* Ca5Sb3/α-Ga2O3(0001) Schottky junction: r2SCAN with HSE06 band edges (remark: this method failed its lab check) electron barrier 0.63 eV, hole barrier 3.99 eV
* bcc Mo(100) contact on X1-La2SiO5(010): r2SCAN+rVV10 with HSE06 band edges (remark: this method failed a lab check: a barrier's change between two metals on one substrate) electron barrier 2.03 eV, hole barrier 4.22 eV
* single-layer MoSSe (Se side down) in contact with Au(110): r2SCAN+rVV10 with HSE06 band edges (remark: this method failed a lab check: a barrier's change between two contacts, against spectra) electron barrier 0.74 eV, hole barrier 1.208 eV
* Sb_Ge substitutional impurity at the PtGe2(100)∥Ge(001) interface, 2D concentration of 1.55×10¹⁴ atoms per cm²: r2SCAN (remark: the Fermi level reaches a band edge; a lone dopant may differ; an idealized interface; this method failed its lab check) electron barrier 0.38 eV, hole barrier -0.03 eV
* ScPt3/GaN(000-1) Schottky junction: r2SCAN with HSE06 band edges (remark: this method failed its lab check) electron barrier -0.35 eV, hole barrier 3.50 eV
* single-layer PdSe2 in contact with MoSi2(110): r2SCAN+rVV10 with HSE06 band edges (remark: the sheet didn't stay whole; this method failed a lab check: a barrier's change between two contacts, against spectra) electron barrier 0.784 eV, hole barrier 1.461 eV
* Y2C/ZnTe(110) Schottky junction: r2SCAN with HSE06 band edges (remark: this method failed its lab check) electron barrier 0.59 eV, hole barrier 1.36 eV
* I4/mcm CuAl2(211) on I41/amd SrCu2O2(100): r2SCAN+rVV10 with HSE06 band edges (remark: this method failed a lab check: a barrier's change between two metals on one substrate) electron barrier 1.52 eV, hole barrier 1.57 eV
* hexagonal Tm(0001) contact on orthorhombic HfGeTe4(010): r2SCAN+rVV10 with HSE06 band edges (remark: this method failed a lab check: a barrier's change between two metals on one substrate; 4f levels left out) electron barrier 0.18 eV, hole barrier 0.47 eV
* Ta0.6Mg0.4O1.9/4H-SiC interface: r2SCAN with hybrid band edges (remark: a learned potential made the glass; this method failed a lab check: barrier for electrons) electron barrier 0.563 eV
* Rh(001) on NaTaO3(120) (orthorhombic perovskite structure): r2SCAN+rVV10 with HSE06 band edges electron barrier 0.59 eV
* B2 ErMg(100) contact on tetragonal AlInAs2(001) [zincblende (100)]: r2SCAN+rVV10 with HSE06 band edges (remark: this method failed a lab check: a barrier's change between two metals on one substrate; 4f levels left out) electron barrier 0.58 eV, hole barrier 0.82 eV
* Au3Cu on Ge(001): r2SCAN with HSE06 band edges (remark: this method failed its lab check) electron barrier 0.61 eV, hole barrier 0.05 eV
* V3Sn/ZnO(10-10) Schottky junction: r2SCAN with HSE06 band edges (remark: this method failed its lab check) electron barrier -0.26 eV, hole barrier 2.76 eV
* Zr2Cu/InAlAs2(001) Schottky junction: r2SCAN with HSE06 band edges (remark: this method failed its lab check) electron barrier 0.42 eV, hole barrier 0.94 eV
* zircon-structured HfSiO4(100) with a Pt(001) overlayer: r2SCAN+rVV10 with HSE06 band edges electron barrier 3.59 eV